Simulation summary

Mg2PH (space group R-3m) was studied in RPA@r²SCAN, where its ΔEf equals -0.3 eV atom⁻¹. Al2Tl2TeSe3 (space group P3m1) was studied in MACE-MPA-0 (machine-learned potential), where its ΔEf equals -0.6 eV atom⁻¹. Within vdW-DF3-opt2, In2PSb (space group Pmn2_1) is found to have a ΔEf of -0.1 eV atom⁻¹. Within r2SCAN, LiAg4Br5 (space group I4/m) is found to have a ΔEf of -0.8 eV atom⁻¹. Within rVV10, TaNbTiSnS8 (space group P-1) is found to have a ΔEf of -1.0 eV atom⁻¹. MgSrCu2 (space group P6_3/mmc) was studied in MS-B86bl, where its ΔEf equals -0.1 eV atom⁻¹. Within SOGGA, CaAu2Al (space group P6_3/mmc) is found to have a ΔEf of -0.6 eV atom⁻¹. Y4Ga2O (space group I4/mmm) was studied in r2SCAN, where its ΔEf equals -1.3 eV atom⁻¹. Ca2CdTe2S (space group Immm) was studied in PBEsol, where its ΔEf equals -1.3 eV atom⁻¹. Within PBEsol, Al4AsSb3 (space group I-42m) is found to have a ΔEf of -0.2 eV atom⁻¹. Ge6S2Se3Te (space group C2/m) was studied in r2SCAN (remark: doubtful: it includes the strain energy of another functional's geometry), where its ΔEf equals -0.1 eV atom⁻¹. NaLi2LaSb2 (space group P-3m1) was studied in r2SCAN, where its ΔEf equals -1.0 eV atom⁻¹.